Calculated properties

Formula  Symmetry  Method  Result  experiment
tetragonal Ge1 N2 Sc2  No. 129  r²SCAN  mass density 4.60 g/cc; ΔE vs. competing phases 197 meV atom⁻¹; cohesive energy (E_coh) 5.85 eV/atom; DOS(EF) 0.14 per eV per atom  -
rhombohedral Bi1 Ca1 I1 Mg1  No. 166  r2SCAN+rVV10  mass density 4.87 g/cc; ΔE vs. competing phases 13 meV atom⁻¹; cohesive energy (E_coh) 3.12 eV/atom  -
PtTi4O10  I41/a  r2SCAN+U  mass density 5.20 g/cc; ΔE vs. competing phases 76 meV atom⁻¹  -
rhombohedral As1 Cs1 Ge1 Ni2 O7  No. 148  r2SCAN+U+rVV10  mass density 5.28 g/cc  -
tetragonal Ge1 Si1 W1  No. 129  r²SCAN  mass density 10.50 g/cc; ΔE vs. competing phases 14 meV atom⁻¹; cohesive energy (E_coh) 5.65 eV/atom; DOS(EF) 0.11 per eV per atom  -
ScZrFe3Al  P63mc  r²SCAN  mass density 6.01 g/cc; ΔE vs. competing phases 11 meV atom⁻¹; cohesive energy (E_coh) 4.84 eV/atom; DOS(EF) 0.46 per eV per atom  -
orthorhombic Ni1 Pd5  No. 65  r²SCAN  mass density 11.34 g/cc; ΔE vs. competing phases 12 meV atom⁻¹; cohesive energy (E_coh) 4.20 eV/atom; DOS(EF) 0.86 per eV per atom  -
triclinic Au1 O56 P16 Si7  No. 2  HSE  mass density 3.13 g/cc; ΔE vs. competing phases 28 meV atom⁻¹  -
monoclinic B1 Co47 Ru1 Si23  No. 6  r²SCAN  mass density 7.78 g/cc; ΔE vs. competing phases 26 meV atom⁻¹; cohesive energy (E_coh) 5.04 eV/atom; DOS(EF) 0.48 per eV per atom  -
rhombohedral Ge15 Mn1 Ru15 Zn1  No. 146  r2SCANh  mass density 10.02 g/cc; ΔE vs. competing phases 35 meV atom⁻¹  -
cubic La  No. 223  r2SCAN+rVV10  mass density 6.55 g/cc; ΔE vs. competing phases 144 meV atom⁻¹; cohesive energy (E_coh) 4.10 eV/atom  La (P63/mmc): cohesive energy 103 kcal/mol; La (α, P63/mmc): density 6.19 g/cm³
tetragonal Br8 Na1 Pd8 Se4  No. 115  r²SCAN  mass density 5.54 g/cc; ΔE vs. competing phases 25 meV atom⁻¹; cohesive energy (E_coh) 3.12 eV/atom; DOS(EF) 0.28 per eV per atom  -
TaPt  P4/mmm  r²SCAN  mass density 19.36 g/cc; cohesive energy (E_coh) 7.51 eV/atom; DOS(EF) 0.502 per eV per atom  -
tetragonal In2 V2 W15  No. 123  r²SCAN  mass density 16.18 g/cc; ΔE vs. competing phases 57 meV atom⁻¹; cohesive energy (E_coh) 7.02 eV/atom; DOS(EF) 0.36 per eV per atom  -
monoclinic O6 Sn1 V2  No. 12  r²SCAN  mass density 4.07 g/cc; cohesive energy (E_coh) 5.53 eV/atom  -
TiMo2B2  P4/mbm  r²SCAN  mass density 7.72 g/cc; ΔE vs. competing phases 4 meV atom⁻¹; cohesive energy (E_coh) 6.33 eV/atom; DOS(EF) 0.21 per eV per atom  -
trigonal B18 F2 Mg6 Sc15  No. 157  r²SCAN  mass density 3.09 g/cc; ΔE vs. competing phases 50 meV atom⁻¹; cohesive energy (E_coh) 5.32 eV/atom; DOS(EF) 0.38 per eV per atom  -
tetragonal Ba2 Bi1  No. 139  GGA-PBEsol  mass density 6.23 g/cc; ΔE vs. competing phases 16 meV atom⁻¹; DOS(EF) 0.71 per eV per atom  -
LaSc(BO3)2  P-1  r²SCAN  mass density 4.30 g/cc; ΔE vs. competing phases 11 meV atom⁻¹; cohesive energy (E_coh) 7.04 eV/atom  -
monoclinic Ge6 Pd1 Y2  No. 12  r²SCAN  mass density 6.69 g/cc; ΔE vs. competing phases -23 meV atom⁻¹; cohesive energy (E_coh) 4.57 eV/atom; DOS(EF) 0.21 per eV per atom  -
hexagonal Hf1 S1  No. 194  r²SCAN  mass density 10.06 g/cc; cohesive energy (E_coh) 6.04 eV/atom; DOS(EF) 0.239 per eV per atom  -
orthorhombic Al1 Ba6 In5 K6 P12  No. 18  r2SCAN+rVV10  mass density 3.72 g/cc; ΔE vs. competing phases 36 meV atom⁻¹; cohesive energy (E_coh) 3.43 eV/atom  -
tetragonal Mn1 Ni2  No. 141  r²SCAN  mass density 8.29 g/cc; ΔE vs. competing phases 40 meV atom⁻¹; cohesive energy (E_coh) 4.37 eV/atom; DOS(EF) 0.51 per eV per atom  -
MgAl6As4Se4  F-43m  r2SCAN+rVV10  mass density 3.70 g/cc; ΔE vs. competing phases 92 meV atom⁻¹; cohesive energy (E_coh) 3.93 eV/atom  -
Ti3S4  P63/m  r²SCAN  mass density 3.40 g/cc; ΔE vs. competing phases -19 meV atom⁻¹; cohesive energy (E_coh) 5.36 eV/atom; DOS(EF) 0.27 per eV per atom  Ti3S4 (R-3m): density 3.82 g/cm³ (X-ray density, X-ray powder diffraction)
monoclinic Al1 Hf2 Li1 N4  No. 7  r²SCAN  mass density 7.90 g/cc; ΔE vs. competing phases 149 meV atom⁻¹; cohesive energy (E_coh) 6.22 eV/atom  -
monoclinic Ag3 As2 O7  No. 14  r²SCAN  mass density 5.57 g/cc; ΔE vs. competing phases 42 meV atom⁻¹; cohesive energy (E_coh) 3.69 eV/atom; DOS(EF) 0.22 per eV per atom  -
La4Pd2ThTe8  I-4  r2SCAN+rVV10  mass density 7.18 g/cc; ΔE vs. competing phases 28 meV atom⁻¹; cohesive energy (E_coh) 5.03 eV/atom  -
orthorhombic La1 O4  No. 54  r²SCAN  mass density 4.71 g/cc; ΔE vs. competing phases 152 meV atom⁻¹; cohesive energy (E_coh) 4.80 eV/atom  -
WSb2O8  Cmcm  r2SCAN+rVV10  mass density 6.18 g/cc; cohesive energy (E_coh) 5.02 eV/atom  -
ThCo3  Pnma  r²SCAN  mass density 10.34 g/cc; ΔE vs. competing phases 90 meV atom⁻¹; cohesive energy (E_coh) 5.04 eV/atom; DOS(EF) 0.81 per eV per atom  -
trigonal Br1 F2 O3 Y3  No. 164  r2SCAN+rVV10  mass density 5.06 g/cc; cohesive energy (E_coh) 6.64 eV/atom  -